Calculated properties

We ran DFT-PBEsol on the (100) surface of MgPt2Ni in I4/mmm (3.9 Å film) and found that its surface energy is 1.71 J/m².
When the (111) surface of Pd2Ni6N in Fm-3m (16.9 Å film) is calculated with DFT (LDA) (remark: doubtful: it includes the strain energy of another functional's geometry), the surface energy is 2.22 J/m².
When the tetragonal Y₅CuGa₄ (101) surface in #123 (t_film = 3.4 Å) is calculated with HISS (remark: doubtful: it includes the strain energy of another functional's geometry), the surface energy is 1.36 J/m².
We ran PET-OMAD-S (machine-learned potential) on the (010) surface of RbO2 in C2/c (9.0 Å film) and found that its surface energy is 0.22 J/m².
When the tetragonal KTaN₂ (110) surface in #122 (t_film = 8.2 Å) is calculated with SCAN+rVV10 (remark: doubtful: it includes the strain energy of another functional's geometry), the surface energy is 1.91 J/m².
When the (010) surface of ScHfAu4 in C2/m (8.8 Å film) is calculated with hybrid DFT (HSE06) (remark: doubtful: it includes the strain energy of another functional's geometry), the surface energy is 1.91 J/m².
We ran DFT (LDA) on the trigonal Li₂BaCaP₂ (112̄0) surface in #164 (t_film = 4.4 Å) (remark: doubtful: it includes the strain energy of another functional's geometry) and found that its surface energy is 0.85 J/m².
We ran hybrid DFT (HSE06) on the tetragonal Cu₅Al₂Si (100) surface in #139 (t_film = 3.8 Å) (remark: doubtful: it includes the strain energy of another functional's geometry) and found that its surface energy is 1.27 J/m².
When the (110) surface of NiCu4 in I4/m (4.0 Å film) is calculated with r²SCAN+rVV10, the surface energy is 2.26 J/m².
When the tetragonal SrCuIn₃ (100) surface in #107 (t_film = 9.0 Å) is calculated with DFT (r2SCAN), the surface energy is 0.77 J/m².
When the tetragonal Sc₂Rh₄Pt₂B (101) surface in #139 (t_film = 18.4 Å) is calculated with hybrid DFT (HSE06) (remark: doubtful: it includes the strain energy of another functional's geometry), the surface energy is 2.20 J/m².
We ran DFT (r2SCAN) on the (100) surface of Zn2NBr in Pna21 (6.2 Å film) and found that its surface energy is 0.51 J/m².